{"formula": "adsorbate-free MgO(100)", "case": "one impact of a neutral 35 eV Ar atom, incident along the normal, aimed at a point 0.1 Å from the middle of the widest gap between the top atoms, on a line that passes 1.40 Å from O at the top and 1.45 Å from Mg at the top, slab at 0 K", "xc": "r2SCAN molecular dynamics", "remark": "the total energy wasn't well conserved; one trajectory, not a mean", "peak recoil kinetic energy of any single Mg atom in the slab [eV]": 4.60, "peak recoil kinetic energy of any single O atom in the slab [eV]": 4.31}